Calculated properties

Compound; Symmetry; Theory; Result
Rb2KGeBr5; Cmc21; r2SCAN+rVV10; "electrons per atom (filled shells, Ge 4p) 1.7; electrons per atom (filled shells, Br 4p) 5.6; band centre from the valence band top (filled shells, Br 4p) -2.30 eV"
rhombohedral C1 Nb2 Sb2; R3̄m, rhombohedral; r2SCAN+rVV10; "field gradient Vzz (Nb) -0.30 ×10²¹ V/m²; field gradient's asymmetry (Nb) 0.00; quadrupole coupling size (Nb) 2.36 MHz; highest NQR line (Nb) 0.393 MHz; field gradient Vzz (C) 0.00 ×10²¹ V/m²; field gradient Vzz (Sb) -37.0 ×10²¹ V/m²"